DFT results

compound; symmetry; method; optical reflectivity at a wavelength of 589 nm [%]; refractive index at 589 nm; imaginary part of the refractive index at 589 nm; refractive index at 193 nm; imaginary part of the refractive index at 193 nm
Al₂Mo₅; R3̄m; GGA-PBEsol; 56.41; 4.073; 3.412; 1.156; 2.407